Computed values

| compound | symmetry | case | functional | result |
|---|---|---|---|---|
| Sc₄GeS₃ | Cmmm, no. 65 | spin-orbit: if heavy | DFT (r2SCAN) | phonon-limited resistivity at 300 K along the most conductive direction (r2SCAN, with any spin-orbit correction) 20.61 μΩ cm; ρ_max/ρ_min over directions (r2SCAN, SOC-corrected where applicable) 1.17; phonon contribution to the electrical resistivity at 77 K (Ziman formula) 2.50 μΩ cm; (1/ρ)(dρ/dT) of the phonon-limited resistivity at 300 K in r2SCAN with any SOC correction 0.383 % per K; electron transport relaxation time τ_tr at 300 K (Drude model, r2SCAN, incl. any SOC correction) 10.2 fs; unscreened free-carrier plasma energy (r2SCAN meta-GGA, any SOC correction included) 4.62 eV |
| cubic HfV₂O₇ | Pa3̄, no. 205 | - | hybrid DFT (HSE06) | highest Γ-point phonon frequency without LO–TO splitting (HSE06) 1078 cm-1; integrated molar absorption coefficient of the strongest IR line at the HSE06 level 10962 km/mol per formula unit; ΣI_IR/V (all modes, HSE06) 106.56 km/mol per Å³; strongest IR line intensity normalized to the sum of all IR intensities, calculated with HSE06 59 %; wavenumber of the most intense infrared band calculated with HSE06 815 cm-1 |